* thortveitite-type magnesium pyroarsenate: mTASK computed minimum direct energy gap 5.589 eV
* Tl2PdS2 (Cmc21): OFR2 (remark: doubtful: the gap is so narrow that the bands may be crossed or inverted) computed minimum direct energy gap 0.550 eV